Computed values

As replacing Al (As_Al) (next to 9 Al and 3 Mo) in Al5Mo (space group R-3c, #167) (1 out of 40) was studied in OFR2 (remark: doubtful: it includes the strain energy of another functional's geometry), where its substitution energy equals 1.13 eV.
Mn substituting for Mg in orthorhombic MgSiN2 (space group Pna21) (1 in 8) was studied in HSE06+SOC, where its calculated widest gap near the Fermi level equals 4.615 eV, its calculated gap between filled and empty levels equals 4.615 eV, its net spin moment of the cell equals 4.999 μB, its largest spin moment on one atom equals 4.438 μB and its largest orbital moment on one atom, in size equals 0.002 μB. Experiment gives undoped MgSiN2 (Pna21) a band gap of 5.6 eV (X-ray emission and absorption).
RuCs2F2I3Br (space group Fmm2, #42) was studied in r²SCAN (remark: doubtful: the cell and its end members may not have kept one structure), where its energy of mixing from Cs2RuF2Br4 and Cs2RuF2I4 in the I4/mmm structure equals 4.859 meV/atom.
The (10-10) surface of KFeMo2O8 (space group P-3m1) (9.8 Å film) was studied in r2SCAN+rVV10, where its electron affinity equals 4.77 eV.